Computed values

r2SCAN run on orthorhombic rubidium potassium fluoride Rb₂KF₃ (space group Immm, No. 71) finished: NN K–F separation = 2.68 Å, NN Rb–F separation = 2.77 Å
r2SCAN run on Sc6SiP2S3 (space group C2/m) finished: NN Sc–P separation = 2.60 Å, NN Sc–Si separation = 2.63 Å, NN Sc–S separation = 2.66 Å
r2SCAN+rVV10 run on tetragonal francium uranium selenide Fr₄USe₅ (space group I4, No. 79) finished: NN U–Se separation = 2.62 Å, NN Fr–Se separation = 3.56 Å
r2SCAN+rVV10 run on rhombohedral sodium cerium actinium sulfide Na₄CeAc₃S₈ (space group R-3m, No. 166) finished: NN Ce–S separation = 2.89 Å, NN Ac–S separation = 2.97 Å, NN Na–S separation = 2.98 Å
r2SCAN+rVV10 run on rock salt barium oxide (space group Fm-3m, No. 225) finished: NN Ba–O separation = 2.76 Å
r2SCAN+rVV10 run on orthorhombic ScAuBaTe₂Se (space group Cmcm, No. 63) finished: NN Au–Se separation = 2.64 Å, NN Au–Te separation = 2.70 Å, NN Sc–Se separation = 2.89 Å, NN Ba–Se separation = 3.30 Å
r2SCAN+U run on monoclinic strontium cobalt tungsten oxide Sr₃Co₂WO₉ (space group C2/m, No. 12) finished: NN Co–O separation = 1.88 Å, NN W–O separation = 1.90 Å, NN Sr–O separation = 2.57 Å
r2SCAN run on LaNiCuZn2 (space group Imm2) finished: NN Ni–Zn separation = 2.45 Å, NN Cu–Zn separation = 2.49 Å, NN La–Ni separation = 3.07 Å
r2SCAN+U+rVV10 run on monoclinic cesium rubidium manganese chloride CsRbMnCl₄ (space group P2₁/m, No. 11) finished: NN Mn–Cl separation = 2.33 Å, NN Rb–Cl separation = 3.26 Å, NN Cs–Cl separation = 3.43 Å
r2SCAN+rVV10 run on monoclinic Pt₂Y₆Te₃Se (space group C2/m, No. 12) finished: NN Y–Pt separation = 2.81 Å, NN Y–Se separation = 2.94 Å, NN Y–Te separation = 3.07 Å
r2SCAN+U run on monoclinic cesium lithium plutonium chloride CsLiPuCl₅ (space group C2/c, No. 15) finished: NN Li–Cl separation = 2.40 Å, NN Pu–Cl separation = 2.73 Å, NN Cs–Cl separation = 3.38 Å
r2SCAN+rVV10 run on cubic Na₈SiSb₄ (space group Fd-3m, No. 227) finished: NN Si–Sb separation = 2.65 Å, NN Na–Si separation = 3.13 Å, NN Na–Sb separation = 3.19 Å
r2SCAN run on rhombohedral lanthanum palladium silicide La₂Pd₆Si (space group R-3m, No. 166) finished: NN Pd–Si separation = 2.43 Å, NN La–Pd separation = 2.96 Å
r2SCAN+U+rVV10 run on AgMn5I12 (space group C2/m) finished: NN Mn–I separation = 2.87 Å, NN Ag–I separation = 2.90 Å
r2SCAN+rVV10 run on tetragonal Mg₂Cs₂SbAs (space group P4mm, No. 99) finished: NN Mg–As separation = 2.77 Å, NN Mg–Sb separation = 2.88 Å, NN Cs–As separation = 3.73 Å, NN Cs–Sb separation = 3.75 Å
r2SCAN+U run on monoclinic nickel tin fluoride NiSnF₆ (space group C2/m, No. 12) finished: NN Sn–F separation = 1.97 Å, NN Ni–F separation = 1.99 Å
r2SCAN run on Ni2PtSe4 (space group P-1) finished: NN Ni–Se separation = 2.33 Å, NN Pt–Se separation = 2.54 Å
r2SCAN run on LiAgSe (space group Pmn21) finished: NN Li–Se separation = 2.54 Å, NN Ag–Se separation = 2.61 Å
r2SCAN run on monoclinic YAu₂Ga₃ intermetallic (space group C2/m, No. 12) finished: shortest Ga–Ga bond length = 2.40 Å, NN Au–Ga separation = 2.59 Å, NN Y–Ga separation = 3.04 Å
r2SCAN run on Ti2Pd3In (space group P-3m1) finished: NN Ti–Pd separation = 2.59 Å, NN Pd–In separation = 2.75 Å
r2SCAN run on SrPb2CdF8 (space group Pmmm) finished: NN Cd–F separation = 2.34 Å, NN Sr–F separation = 2.48 Å, NN Pb–F separation = 2.51 Å
r2SCAN run on orthorhombic nickel bismuth arsenide NiBiAs (space group Pmn2₁, No. 31) finished: NN Ni–As separation = 2.36 Å, NN Ni–Bi separation = 2.65 Å
r2SCAN run on orthorhombic ScFeOs intermetallic (space group Imma, No. 74) finished: shortest Fe–Fe bond length = 2.52 Å, NN Fe–Os separation = 2.56 Å, NN Sc–Os separation = 2.98 Å
r2SCAN run on WMo3 (space group R-3m) finished: shortest Mo–Mo bond length = 2.73 Å, NN W–Mo separation = 2.73 Å